Calculated properties

BeAl2SiN4 (I-4), temperature: 300, grain: 20, mass of: Be, mass: 27.0 by Boltzmann equation in r2SCAN, with Be's mass set to 27 → mean phonon thermal conductivity κ_ph for 20 nm grains at 300 K from the Boltzmann transport equation with r2SCAN force constants and an altered mass for one atomic species 16.90 W m-1 K-1
2H-copper aluminum oxide, temperature: 300, grain: 20, mass of: Cu, mass: 107.9 by Boltzmann equation in r2SCAN, with Cu's mass set to 107.9 → mean phonon thermal conductivity κ_ph for 20 nm grains at 300 K from the Boltzmann transport equation with r2SCAN force constants and an altered mass for one atomic species 14.80 W m-1 K-1
Zn2SiS2 (Imm2), temperature: 300, grain: 20, mass of: Zn, mass: 28.0 by Boltzmann equation in r2SCAN, with Zn's mass set to 28 → mean phonon thermal conductivity κ_ph for 20 nm grains at 300 K from the Boltzmann transport equation with r2SCAN force constants and an altered mass for one atomic species 4.30 W m-1 K-1
MgZnS2 (P-4m2), temperature: 300, grain: 20, mass of: Zn, mass: 24.3 by Boltzmann equation in r2SCAN+rVV10, with Zn's mass set to 24.3 → mean phonon thermal conductivity κ_ph for 20 nm grains at 300 K from the Boltzmann transport equation with r2SCAN force constants and an altered mass for one atomic species 8.37 W m-1 K-1
zinc-blende ZnS, temperature: 300, grain: 20, mass of: S, mass: 16.0 by Boltzmann equation in r2SCAN, with S's mass set to 16 → mean phonon thermal conductivity κ_ph for 20 nm grains at 300 K from the Boltzmann transport equation with r2SCAN force constants and an altered mass for one atomic species 6.05 W m-1 K-1